Compound & System & Functional & Remark & ¹¹⁵In NMR quadrupolar coupling parameter C_Q [MHz] \\
\hline
a-InGaZnO$_4$ cooled at a rate of 3 × 10¹² K/s & In atom (bonded to 6 O; 2.77 Å from the defect) at interstitial H (charge +1; as a hydroxyl; nearest metals Zn at 2.4 Å, In at 2.6 Å, In at 2.7 Å, In at 2.8 Å and In at 2.8 Å) & HSE06 on r2SCAN geometries & such values missed their lab check, which had only other elements; a learned potential made the glass & -217 \\